DFT results

r2SCAN+rVV10 run on Si dangling bond with three C back bonds near the interface of SiO2 on 4H-SiC{0001} polar faces, 0.8 Å into the 4H-SiC from interface 1, the Si face, (0001), of 4H-SiC against SiO2, total charge 0, reaction: Si• + H2S → Si-SH + H (remark: one path at one site in one model; the end is hardly a minimum; more than one step, with one saddle converged; not checked against measurements) finished: reverse barrier = 0.03 eV
LDA run on Se/Se-interfaced GaSe-type Ga2SeTe bilayer, atomic planes Te-Ga-Ga-Se-Se-Ga-Ga-Te from the bottom, sliding AbbA BccB to AbbA CaaC, stacking listed bottom to top, anions in uppercase (remark: not checked against measurements) finished: lattice constant (fixed at the lone layer's) = 3.865 Å, change in the electrostatic potential step (vacuum above minus below) = 39.4 mV, switchable 2D polarization (half the magnitude of the change in the vertical dipole per area) = 0.174 pC/m, sliding barrier = 19.97 meV per unit cell, sliding barrier per area = 1.543 meV/Å², peak interlayer shear stress = 355 MPa
r2SCAN on HSE06 geometries run on AlN, cobalt atom occupying an aluminum lattice site, charge -2, spin 1, about C1 symmetry, nucleus: Al with 4 N at 1.88 to 1.89 Å, 5.02 Å from the atom with the most spin (remark: the isotropic part lacks core polarization) finished: isotropic ²⁷Al hyperfine coupling a = 3.52 MHz, axial ²⁷Al hyperfine coupling b (A∥ = a + 2b) = 0.39 MHz
TASK on r2SCAN geometries run on Ta-substituted cubic SrTiO3 (Pm-3m) ([Ta] = 6.2×10²⁰ cm⁻³, 3.7% of Ti sites), neutral dopants on a regular lattice, r2SCAN cell of the dopant-free crystal, SOC off (remark: the same calculation in HSE06 missed its lab check; forms that distort the whole host were lower) finished: optical effective mass (undoped host with as many electrons in rigid bands) = 0.748 m_e, unscreened plasma energy (undoped host with as many electrons in rigid bands) = 1.07 eV
ωB97M-V/SMD//B3LYP-D4 run on the aqueous cleavage of the Si-O bond of Si(OSiH3)F2-OSiH3 (a cluster model of SiO2) by acid hydrolysis with H3O⁺, 1 further explicit water, etchant at 1 mol/L, associative path (remark: this method missed its lab check; with so few waters the separated reactants lie too high, so the etchant seems too reactive) finished: electronic energy of the reactant complex relative to the separated reactants = -18.1 kJ/mol, electronic energy of the first transition state relative to the separated reactants (Si-O forms) = 17.3 kJ/mol, electronic energy of the first intermediate relative to the separated reactants (adduct) = 13.9 kJ/mol, electronic energy of the second transition state relative to the separated reactants (H transfer) = 43.9 kJ/mol, electronic energy of the second intermediate relative to the separated reactants (adduct) = 24.2 kJ/mol, electronic energy of the third intermediate relative to the separated reactants (adduct) = 22.9 kJ/mol
r²SCAN run on a-In–Ga–Zn–O with cation ratio In:Ga:Zn = 4:1:1, Ga atom (bonded to 4 O; 3.90 Å from the defect) at an O vacancy (charge +2; the missing O was bonded to 3 In and 2 Zn; nearest metals In at 2.3 Å, Zn at 2.5 Å, In at 2.5 Å, Zn at 2.5 Å and In at 2.6 Å) (remark: such values missed their lab check; a learned potential made the glass; includes a lasting rearrangement of the glass) finished: quadrupole coupling C_Q of ⁷¹Ga = 21.0 MHz, field-gradient asymmetry η = 0.89
r2SCAN on HSE06 geometries run on 3C-SiC (F-43m), Au on Si's site, 3C polytype, charge -1, spin 1, about C3v symmetry, nucleus: Si with 4 C at 1.85 to 1.90 Å, 3.09 Å from the atom with the most spin, mean of 6 alike (remark: the ground state is unsure) finished: net spin on the atom (in its Voronoi cell) = 0.016 electrons
HSE06 on r2SCAN geometries run on Ge (#227), periodically ordered alloy containing 1 P_Ge per 16 Ge lattice sites, neutral Ge15P supercell, space group R3m, uniaxial tension along [111], all other stress components relaxed (remark: not checked against measurements; a rough estimate, from a coarse k-mesh; earlier instabilities weren't tested) finished: ideal tensile strength (estimated at r2SCAN's peak strain) = 12.8 GPa
r²SCAN run on GaP (#216), Si on Ga's site at the P core of the perfect 60° dislocation, Burgers vector 1/2⟨110⟩, line along ⟨110⟩, glide plane (111), core structure: glide set, with a 5/7 ring and a single period, one defect per 15.4 Å of line (remark: this method missed its lab check in Si; includes the potential of a charged line, which depends on the cell) finished: binding energy to the dislocation (positive if they attract, charge +1) = 0.60 eV
harmonic transition-state theory on r2SCAN+rVV10//rev-vdW-DF2 run on CH3OH* → CH3O* + H* on acac-precovered Mo(110) (2.3 acac/nm²), 1.75 nm² cell, acac: acetylacetonate (remark: the same calculation in rev-vdW-DF2 missed its lab check on clean surfaces' barriers; the layer has a lower arrangement that the search missed; the barrier may be too high, as the path starts above the reactants' lowest state) finished: log10 of the forward rate constant in s⁻¹ (200 °C) = 8.6, log10 of the forward rate constant in s⁻¹ (300 °C) = 9.4, log10 of the forward rate constant in s⁻¹ (400 °C) = 10.0, log10 of the backward rate constant in s⁻¹ (300 °C, per site at unit coverages) = -4.8
r2SCAN on HSE06 geometries run on low quartz (SiO2), carbon atom occupying an oxygen lattice site paired with an interstitial potassium atom, charge +1, spin 1, about C1 symmetry, nucleus: Si with 4 O at 1.61 to 1.62 Å, 4.32 Å from the atom with the most spin (remark: the isotropic part lacks core polarization) finished: isotropic ²⁹Si hyperfine coupling a = -4.27 MHz, axial ²⁹Si hyperfine coupling b (A∥ = a + 2b) = -0.47 MHz
r²SCAN run on CuBe (Pm-3m), cleavage on the (100) plane, cut between atomic planes 1.34 Å apart, with Cu outermost on one side and Be on the other finished: rigid separation energy (at a rigid opening of 0.15 Å) = 0.095 J/m², rigid separation energy (at a rigid opening of 0.3 Å) = 0.331 J/m², rigid separation energy (at a rigid opening of 0.45 Å) = 0.654 J/m², rigid separation energy (at a rigid opening of 0.6 Å) = 1.023 J/m², rigid separation energy (at a rigid opening of 0.71 Å) = 1.305 J/m², rigid separation energy (at a rigid opening of 0.8 Å) = 1.534 J/m²
LDA run on AlN in the flat-layer P6_3/mmc-type hexagonal structure (planarity imposed), with Zn on 16.7% and Zr on 16.7% of cation sites, Al32Zn8Zr8N48 SQS supercell, one configuration, coherent with wurtzite (0001) at +1% biaxial strain (remark: not checked against measurements) finished: energy relative to the wurtzite film = 223.1 meV per formula unit
rev-vdW-DF2 on r2SCAN+rVV10 geometries run on vitreous CaMgSi2O6, reaction Si-O + NH3 → Si-NH2 + H-O of one molecule with one Si-O bond, lowest value found among bonds of this type (remark: the same calculation in r2SCAN+rVV10 missed its lab check on reaction energies; a learned potential made the glass; the search is unsure in glasses with a metal) finished: reaction energy (from the free gas and the empty glass, negative if favourable) = 0.06 eV
PBEsol run on Ni, silicon–vacancy pair, in the lowest-lying minimum on its diffusion path (remark: a rival form or path lies close; the same calculation in RPBE missed its lab check) finished: lowest principal value of the elastic dipole (positive if it expands the crystal) = -6.2 eV, middle principal value of the elastic dipole (positive if it expands the crystal) = -5.5 eV, highest principal value of the elastic dipole (positive if it expands the crystal) = -5.5 eV
optB88-vdW//rev-vdW-DF2 run on MoI4* + H* → MoI3* + HI* on Si-terminated tetragonal MoSi2(112) at a precoverage of 7.3 H/nm², in-plane cell area 1.24 nm² (remark: the same calculation in rev-vdW-DF2 missed its lab check on clean surfaces' barriers; the surface itself rearranges; the layer rearranges into a higher form than its reference, and a lower one may exist; the clean surface was searched harder than the layer; only an estimate, as no saddle converged) finished: energy of the transition state less that on the clean surface, both relative to the gas = 1.92 eV